{"compound": "polar o-ZrO₂ with 6.25% of the cations replaced by La and 1.56% of the O sites left vacant as compensation", "system": "film orientation (001), -1% biaxial strain, single quasi-random Zr₃₀La₂O₆₃ supercell, lowest unconstrained path located for switching 32 formula units", "method": "r2SCAN+rVV10", "V‡ per cation site [Å3]": 34.20, "calculated band-gap energy (at the transition state) [eV]": 3.98}
{"compound": "NbN", "space_group": "P6̄m2, No. 187", "system": "diffusion of interstitial O, fastest direction: [001]", "method": "RPBE + harmonic transition-state theory on rescaled r2SCAN geometries and vibrations", "remark": "not checked against measurements; a lower path may have been missed; most of the impurity would be trapped at vacancies, so a measured diffusivity would be lower", "log10 of the diffusion coefficient in m²/s at 100 °C": -46.6, "log10 of the diffusion coefficient in m²/s at 400 °C": -28.5, "log10 of the diffusion coefficient in m²/s at 800 °C": -20.1, "diffusion activation energy Q (from the slope of the Arrhenius plot at 400 °C) [eV]": 3.01, "log₁₀[D₀/(m² s⁻¹)] at 400 °C": -5.9}
{"compound": "HfZrO4", "space_group": "Pc", "system": "Al on Zr's site next to a vacancy of O, polar orthorhombic phase, Hf and Zr in alternate (001) planes, charge 0, spin 1/2, on the O site with 2 Hf and 2 Zr at a mean 2.19 Å, about C1 symmetry, nucleus: Hf with 6 O at 2.03 to 2.25 Å, 3.44 Å from the atom with the most spin", "method": "PBEsol on HSE06 geometries", "remark": "hardly checked against measurements for such a metal; the isotropic part lacks core polarization", "Hf-177 isotropic HFCC [MHz]": 18.9, "axial part (A∥ − A_iso)/2 of the ¹⁷⁷Hf hyperfine tensor [MHz]": 6.37}
{"compound": "α-cristobalite SiO₂(101) with a surface Si-CH₃ density of 4.9 nm⁻²", "system": "etch step (*O)3Si(CH3) + HF(g) + NH3(g) → (*O)3SiF + CH4(g) + NH3(g) (HF replacing CH3, with NH3 as the proton's relay), in-plane cell area of 1.63 nm²", "method": "r2SCAN+rVV10", "Si-F distance at the transition state (a bond that the reaction forms) [Å]": 1.65, "N-H distance at the transition state (a bond that the reaction forms) [Å]": 1.02, "C-H distance at the transition state (a bond that the reaction forms) [Å]": 1.54, "scissile F–H bond length in the transition structure [Å]": 2.45, "scissile N–H bond length in the transition structure [Å]": 1.23, "scissile Si–C bond length in the transition structure [Å]": 2.21}
{"compound": "trivalent carbon defect bonded to three silicon atoms near the interface of SiO₂ on the polar faces of 4H-SiC", "system": "0.8 Å into the 4H-SiC from interface 2, the C face, (000-1), of 4H-SiC against SiO2, total charge 0, reaction: C-H → bare C + H in a nearby bond", "method": "HISS + transition-state theory with a kT/h prefactor", "remark": "one path at one site in one model; the same calculation in HSE06 missed its lab check", "base-10 logarithm of the zero-point-corrected forward rate in s⁻¹ at 125 °C": -36.4, "base-10 logarithm of the zero-point-corrected forward rate in s⁻¹ at 400 °C": -16.0, "decadic logarithm of the ZPVE-corrected rate constant of the reverse reaction in s⁻¹ at 125 °C": 10.3, "decadic logarithm of the ZPVE-corrected rate constant of the reverse reaction in s⁻¹ at 400 °C": 11.6}
{"compound": "hydroxylated monoclinic HfO2(001), with 7.6 bridging OH per nm²", "system": "band of the antisymmetric Hf-O stretch of O bonded to three Hf (mixed with the antisymmetric Hf-O stretch of O bonded to two Hf; the highest in wavenumber of 3 such; one mode per cell) at the reacting site after the step O-H* + (O)2HfCl2* → (O)3HfCl* + HCl (earlier: HfCl4 binds at O-H and loses Cl as HCl, then the grafted group loses Cl as HCl to another O-H; one surface proton had also moved), 1.1 nm² cell", "method": "DFT (PBEsol)", "remark": "not checked against measurements; the product may have lower forms", "surface-normal component of the infrared intensity per cell [km/mol]": 110}
{"compound": "Si", "system": "Ag_Si-Hᵢ complex, charge 0, spin 1, about C3v symmetry, nucleus: Si with 4 Si at 2.35 to 2.36 Å, 5.8 Å from the atom with the most spin, mean of 6 alike", "method": "DD-PBE0 on HSE06 geometries", "remark": "not fully relaxed; the isotropic part lacks core polarization", "A_iso(²⁹Si) [MHz]": -3.92, "A_dip(²⁹Si) (A∥ = A_iso + 2A_dip) [MHz]": -1.07}
{"compound": "a-InGaO (In:Ga = 2:1)", "system": "O atom (bonded to 3 In and 1 Ga; 2.54 Å from the defect) at an O vacancy holding two H (charge 0; as two H on metals; the missing O was bonded to 2 In and 1 Ga; nearest metals Ga at 1.9 Å, In at 2.0 Å, In at 2.1 Å, In at 3.4 Å and In at 3.8 Å)", "method": "r2SCAN meta-GGA", "remark": "such values missed their lab check; a learned potential made the glass; the structure isn't a minimum in HSE06; includes a lasting rearrangement of the glass", "¹⁷O C_Q [MHz]": -2.20, "EFG asymmetry parameter η": 0.29}